Computed values

At the rVV10 level, Ag<sub>2</sub>TeBr<sub>6</sub> [R-3, rhombohedral] (lattice parameters set to Ag<sub>2</sub>TeCl<sub>6</sub> values) shows a lowest optical phonon at the zone centre (negative if imaginary) of 29.33 cm⁻¹.

According to HISS, CsNa<sub>2</sub>LaCl<sub>6</sub> [R3, rhombohedral] has a lowest optical phonon at the zone centre (negative if imaginary) of 41.98 cm⁻¹.

At the DFT (PBEsol) level, Pb<sub>3</sub>CdSTe<sub>3</sub> [R3m, rhombohedral] shows a lowest optical phonon at the zone centre (negative if imaginary) of 40.01 cm⁻¹.

According to DFT (PBEsol), NbNi<sub>2</sub>Al [P6<sub>3</sub>/mmc, hexagonal] has a lowest optical phonon at the zone centre (negative if imaginary) of 118.5 cm⁻¹.

At the HSE06 hybrid DFT level, ScZrRu<sub>2</sub> [P4/mmm, tetragonal] shows a lowest optical phonon at the zone centre (negative if imaginary) of 137.8 cm⁻¹.

According to PET-OMat-S (machine-learned potential), cooperite (PtS) has a lowest optical phonon at the zone centre (negative if imaginary) of 106.7 cm⁻¹.

At the PET-MAD-S 1.6+D3(BJ) (machine-learned potential) level, SbSCl [P3m1, trigonal] shows a lowest optical phonon at the zone centre (negative if imaginary) of 90.61 cm⁻¹.

At the rev-vdW-DF2 level, TaS<sub>2</sub> [R-3m, rhombohedral] (applied [11-20]–[1-100] shear of +6.75%) shows a lowest optical phonon at the zone centre (negative if imaginary) of 215.4 cm⁻¹.

According to r2SCAN meta-GGA, MgZn<sub>5</sub>O<sub>6</sub> [P-3m1, trigonal] (under 3 GPa) has a lowest optical phonon at the zone centre (negative if imaginary) of 70.95 cm⁻¹, a mean electronic relative permittivity of 4.359, a long-wavelength refractive index (mean over directions) of 2.088 and a birefringence (extraordinary less ordinary index) of -0.018.

At the PET-OMAD-S+D3(BJ) (machine-learned potential) level, SiBr<sub>4</sub> [I-42m, tetragonal] (under 4 GPa) shows a lowest optical phonon at the zone centre (negative if imaginary) of 78.45 cm⁻¹.

According to r2SCAN meta-GGA, Mg<sub>4</sub>SnSe<sub>2</sub>Te<sub>3</sub> [R3m, rhombohedral] (+1% (0001) biaxial strain) has a lowest optical phonon at the zone centre (negative if imaginary) of 44.92 cm⁻¹.

According to HSE06+D3, BrCl [Cmcm, orthorhombic] (+1% (100) biaxial strain) has a lowest optical phonon at the zone centre (negative if imaginary) of -133.0 cm⁻¹.

At the r2SCAN meta-GGA level, tetragonal PbTiO3 [P4mm] (+3% shear strain between [110] and [001]) shows a lowest optical phonon at the zone centre (negative if imaginary) of 99.48 cm⁻¹.

According to HSE06+D3(BJ), TiNBr [R-3m] (on the lattice of ZrNBr) has a lowest optical phonon at the zone centre (negative if imaginary) of 83.47 cm⁻¹.

At the DFT (PBEsol) level, GaB<sub>2</sub>P<sub>3</sub> [P3m1, trigonal] shows a lowest optical phonon at the zone centre (negative if imaginary) of 104.2 cm⁻¹.

At the r2SCAN meta-GGA level, Co2NiGe2 [R3m] (+1.6% uniaxial strain along [11-20], other dimensions held) shows a lowest optical phonon at the zone centre (negative if imaginary) of 122.0 cm⁻¹.

According to HSE06 hybrid DFT, VCuAu<sub>2</sub> [I-4m2, tetragonal] (remark: not the ground state; doubtful: the cell isn't fully relaxed) has a lowest optical phonon at the zone centre (negative if imaginary) of -232.2 cm⁻¹.

At the PET-MAD-S 1.6 (machine-learned potential) level, Hf<sub>3</sub>TiC<sub>4</sub> [P4/mmm, tetragonal] shows a lowest optical phonon at the zone centre (negative if imaginary) of 101.9 cm⁻¹.

At the r2SCAN meta-GGA level, MgZn3S3Se [R3m] shows a lowest optical phonon at the zone centre (negative if imaginary) of 84.53 cm⁻¹ and a lattice thermal conductivity along the c axis at 300 K of 14.49 W/(m K).

According to SevenNet-l3i5 (machine-learned potential), GdGaAl<sub>3</sub> [I4mm, tetragonal] has a lowest optical phonon at the zone centre (negative if imaginary) of 44.68 cm⁻¹.

According to DFT-LDA, β-BeO (under uniaxial strain of +1% in the [110] direction) has a lowest optical phonon at the zone centre (negative if imaginary) of 183.7 cm⁻¹.

At the CAM-B3LYP level, RbMgH2F [P4/mmm] shows a lowest optical phonon at the zone centre (negative if imaginary) of 162.1 cm⁻¹.

According to r2SCAN meta-GGA, K<sub>2</sub>HfTeO<sub>6</sub> [Fm-3m, cubic] (under uniaxial strain of -1.2% in the [001] direction) has a lowest optical phonon at the zone centre (negative if imaginary) of 137.3 cm⁻¹, a mean electronic relative permittivity of 3.839, a long-wavelength refractive index (mean over directions) of 1.959 and a birefringence (extraordinary less ordinary index) of -0.005.

According to r2SCAN+D3(BJ), 2H-GaS (applied [1-100]–[11-20] shear of +1.12%) has a lowest optical phonon at the zone centre (negative if imaginary) of 21.59 cm⁻¹.

At the DFT (PBEsol) level, NiZnSi [P4<sub>2</sub>/mmc, tetragonal] shows a lowest optical phonon at the zone centre (negative if imaginary) of -38.78 cm⁻¹.

According to r2SCAN meta-GGA, BaMgCu<sub>2</sub>P<sub>2</sub> [P-3m1, trigonal] (-1% (11-20) biaxial strain) has a lowest optical phonon at the zone centre (negative if imaginary) of 78.10 cm⁻¹.

According to MACE-MPA-0 (machine-learned potential), PbSn5S6 [C2/m] has a lowest optical phonon at the zone centre (negative if imaginary) of -58.42 cm⁻¹.

According to HSE06 hybrid DFT, WMoSn [I4/mmm, tetragonal] has a lowest optical phonon at the zone centre (negative if imaginary) of 66.24 cm⁻¹.

At the DFT (PBEsol) level, InGa2AlO6 [R-3] (+0.75% biaxial strain in the (0001) plane) shows a lowest optical phonon at the zone centre (negative if imaginary) of 113.4 cm⁻¹, a mean electronic relative permittivity of 4.139, a long-wavelength refractive index (mean over directions) of 2.034 and a birefringence (extraordinary less ordinary index) of -0.180.

According to DFT (PBEsol), La<sub>3</sub>SnN [Imm2, orthorhombic] has a lowest optical phonon at the zone centre (negative if imaginary) of 56.83 cm⁻¹, an electron-phonon coupling constant λ of 0.778 and an electrons' mean free path at 300 K of 2.322 nm.

At the r2SCAN meta-GGA level, ZrTiNi [P4/nmm, tetragonal] (lattice parameters set to ZrTiPd values) shows a lowest optical phonon at the zone centre (negative if imaginary) of 46.67 cm⁻¹.

According to r2SCAN meta-GGA, Al<sub>4</sub>NPAs<sub>2</sub> [P-4m2, tetragonal] has a lowest optical phonon at the zone centre (negative if imaginary) of 95.22 cm⁻¹, a mean lattice thermal conductivity at 300 K of 23.40 W/(m K), a lattice thermal conductivity across the c axis at 300 K of 26.45 W/(m K), a lattice thermal conductivity along the c axis at 300 K of 17.31 W/(m K) and a mean lattice thermal conductivity at 300 K with a single isotope of each element of 23.40 W/(m K).